Simulation summary

- TaNBr (P-3m1): PBE+D3(BJ) formation energy -0.55 eV/atom
- ordered Ga0.4Al0.6Sb (Cm): PET-OMat-S (machine-learned potential) volume 30.2 Å³/atom